PET-OMat-S (machine-learned potential) run on Sn2Sb2Te5 (Cm, no. 8) finished: volume = 34.7 Å³ per atom
HSE06 hybrid DFT run on NH4At (Imm2, no. 44) (remark: doubtful: the pseudopotential, basis or grid may have caused an error) finished: computed band gap = 6.97 eV
GGA-PBEsol run on Cs4NaNBr2 (R-3m, no. 166) finished: volume = 36.3 Å³ per atom
r2SCAN meta-GGA run on Zn2BeTe3 (P3m1, no. 156) finished: volume = 26.6 Å³ per atom
PBEsol+DMFT run on Al2RuCo2 (C2/m, no. 12) finished: largest lasting moment of a d shell in the paramagnet = 0.738 μB, largest instantaneous moment of a d shell = 1.563 μB, mass enhancement of the quasiparticles = 1.986
HSE06 hybrid DFT run on Ga3N2As (P3m1, no. 156), (10-10) biaxial strain, ε = +2% finished: computed band gap = 0.00 eV
GGA-PBEsol run on V2Ta2CN3 (Pmm2, no. 25) (remark: without LO-TO splitting) finished: highest zone-center phonon frequency = 661 cm⁻¹
GGA-PBEsol run on Zn2Ba4Sb3P (Cm, no. 8) finished: hole mass (harmonic mean over directions) = 0.387 m_e, shear modulus (Hill average) = 18.17 GPa, Young's modulus (Hill average) = 46.84 GPa, Poisson's ratio (Hill average) = 0.289, longitudinal speed of sound in a polycrystal = 3.353 km/s
HSE06 hybrid DFT run on Ta3TiSi2 (Fmm2, no. 42), (001) biaxial strain, ε = +1.5% finished: computed band gap = 0.00 eV
QSGW run on CdBeO2 (I-42d, no. 122) finished: computed band gap = 4.00 eV
DFT-LDA run on HfTeSe2S2 (P-1, no. 2) finished: volume = 23.6 Å³ per atom
PBEsol+DMFT run on YMn2Si2 (I4/mmm), on the lattice of ScMn2Si2 finished: computed band gap = 0.00 eV
r2SCAN meta-GGA run on Sr2HfSe4 (I4/mmm) finished: computed smallest direct gap = 0.891 eV
TM run on ZnAgSbO4 (I-4, no. 82) finished: computed band gap = 0.45 eV
r2SCAN+rVV10 run on Ti3Se2 (I4/mmm, no. 139) finished: volume = 18.6 Å³ per atom
r2SCAN meta-GGA run on NbTaGa2Ba2O10 (P-1, no. 2), (001) biaxial strain, ε = +2.4% finished: lattice constant a = 5.967 Å, lattice constant b = 6.076 Å, lattice constant c = 7.529 Å, density = 5.967 g/cm³, mean distance to the nearest neighbour = 1.988 Å, shortest distance from Nb to its first shell of neighbours = 1.957 Å